| compound | space group | method | net moment [μB/atom] |
|---|---|---|---|
| Au7SrBa12 | R-3, rhombohedral | r²SCAN | 0.00 |
| GaInMgO4 | R3m, rhombohedral | r²SCAN | 0.00 |
| InNaSe2 | R-3m, rhombohedral | r2SCAN+rVV10 | 0.00 |
| A15 OsNb3 | - | GGA-PBEsol | 0.00 |